Simulation summary

Within DFT (LDA), As_Te (site 3 of 5) in monoclinic Cd2BeMg2Te5 in Cm (1 out of 15) is found to have a computed largest E_g near the Fermi energy of 1.164 eV and a computed occupied-unoccupied gap of 0.000 eV.

Within DFT-PBE, V_Zn^0 in trigonal ordered Cd0.5Zn0.5Te in P3m1 (supercell size: 36 atoms) is found to have a computed largest E_g near the Fermi energy of 0.783 eV and a computed occupied-unoccupied gap of 0.000 eV.